Calculated properties

crystal; symmetry; method; G [GPa]; Young's modulus (Y) [GPa]
ZnSeS2; Ama2, no. 40; DFT (r2SCAN); 13; 35
Nd3ON2; P-3m1; DFT (r2SCAN); 93; 229
MgCuP; F-43m; DFT (r2SCAN); 43; 111
Ca3SbO; Pm-3m; DFT (r2SCAN); 36; 90
CoAsS; Pmn21; r2SCAN+rVV10; 113; 269
ZnBeSe2; P-4m2; DFT (r2SCAN); 40; 102
Na2BaCoO4; I-42m, no. 121; r2SCAN+U; 26; 71
Ta4V2C; Fd-3m, no. 227; DFT (r2SCAN); 105; 273
ZrAuTl; F-43m; DFT (r2SCAN); 47; 123
CePd6O8; Immm, no. 71; DFT (r2SCAN); 45; 124
Mn2GeN3; Cmc21, no. 36; DFT (r2SCAN); 54; 144
ZnAlON; Pmc21, no. 26; DFT (r2SCAN); 79; 206
SnWMo2O8; C2/m, no. 12; DFT (r2SCAN); 118; 297
LaSi3O2; P-3m1, no. 164; DFT (r2SCAN); 62; 156
NH4CuSO3; R-3, no. 148; r2SCAN+U; 18.2; 48
CoAl3O6; R3; DFT (r2SCAN); 164; 405